First-principles data

formula	space group	case	method	remark	result	observed
Al1 Ga1 In2 O6	P-6m2	neutral vacancy on the O sublattice (V(O)) (next to 1 Ga and 3 In), 30-atom cell	PBE	-	average nearest-neighbor outward relaxation at the defect site -0.021 angstrom; maximum host-atom displacement 0.193 angstrom	-
Al2 Mg1 O6 Ti1	P-3m1	neutral vacancy on the Mg sublattice (V(Mg)), 40-atom cell, from the pure elements	MACE-MPA-0 (machine-learned potential)	-	formation enthalpy 9.10 eV	-
Al1 N6 Sc4 Y1	Cm	-	PBE	-	G_Hill 125.3 GPa; VRH-averaged elastic modulus E 305.1 GPa; Γ-point frequency of the computational cell's topmost phonon branch 667.9 cm⁻¹; energy relative to the composition-weighted average of YSc5N6 and YAl5N6 in their C2/m forms 49.03 meV atom⁻¹; Hill-averaged Poisson ratio 0.217; polycrystalline longitudinal sound velocity 8.762 km/s	-
C1 Ge5	P3m1	-	r2SCAN	-	cell length a 3.780 angstrom; cell length c 9.320 angstrom; density 5.402 g/cm³; mean nearest-neighbour distance 2.226 angstrom; shortest interatomic distance 1.991 angstrom	-
ScAlN2	P4/mmm	(110) surface, 10.7 Å film	HSE06	-	calculated smallest direct gap 2.515 eV	-
(0001)-oriented A-type Y2O3 surface	-	11.6 Å film	LDA	-	E_vac − E_CBM 2.62 eV	Y2O3 (Ia-3): electron affinity 1.84 eV
TaNbSb2	Imm2	(010) surface, 11.1 Å film	r2SCAN	-	vacuum work function 4.59 eV	-
(100)-oriented Mg3 S1 Se1 Te1 surface	Imm2	6.4 Å film	r2SCAN	-	calculated VBM–CBM gap 2.68 eV	-
As2 Fe8 Pb1 Sb1	I4mm	-	rSCAN	-	electronic density of states near the Fermi level (within about 0.4 eV) 0.538 states/eV per atom; spin polarization near EF -27.37 %; largest on-site spin moment 2.763 μ_B	-
(001)-oriented Al1 O3 Sc1 surface	C2/m	17.3 Å film	PBE	-	mean nearest-neighbour distance 1.831 angstrom; film thickness (nucleus to nucleus) 16.09 angstrom; shortest interatomic distance 1.750 angstrom	-
trigonal Se	P3221	neutral monovacancy (V(Se)), 27-atom cell, from the pure elements	RPBE	doubtful: it includes the strain energy of another functional's geometry	formation enthalpy 0.74 eV	-
O9 Pb3 Ti2 Zr1	Pmm2	neutral Zr-on-Pb antisite defect (Zr(Pb)) (site 2 of 2), 30-atom cell	PBEsol0	-	calculated widest gap in the density of states around EF 3.582 eV; calculated energy separation between the highest filled and lowest empty states 0.000 eV	-